1. aluminum antimonide (AlSb), Mo atom occupying an Al lattice site, 1 out of 16: r2SCAN meta-GGA net spin moment of the cell 1 μB, largest spin moment on one atom 0.916 μB